| Compound | Space group | System | Method | Result |
|---|---|---|---|---|
| Sr2AsI | R-3m, No. 166 | uniaxial [1-100] strain of +3%, laterally clamped | r2SCAN | E(ε) − E(0) 5.849 meV atom⁻¹; tension-positive uniaxial stress 1.689 GPa |
| KRbLaYTe4 | P2/m | +1.6% biaxial strain in the (001) plane, other dimensions held | PET-OMat-S (machine-learned potential) | E(ε) − E(0) 3.798 meV atom⁻¹; average in-plane normal stress (+ tensile, − compressive) 0.941 GPa |
| Ba2MgCdZn2Se6 | C2/m | -0.8% biaxial strain in the (010) plane | PET-MAD-S 1.6 (machine-learned potential) | E(ε) − E(0) 0.801 meV atom⁻¹; average in-plane normal stress (+ tensile, − compressive) -0.607 GPa |
| Ge5Si | I-4m2, No. 119 | (001) plane strained biaxially by +0.8% | r2SCAN | E(ε) − E(0) 1.056 meV atom⁻¹; average in-plane normal stress (+ tensile, − compressive) 1.098 GPa |